r2SCAN predicts that the (100) surface of ordered Ba0.5Ca0.5H2 (P2_1/m) has a surface energy σ of 0.33 J/m2.

r²SCAN+rVV10 gives the (11-1) surface of Ag3Al5S9 (Cc) a surface energy σ of 0.70 J/m2.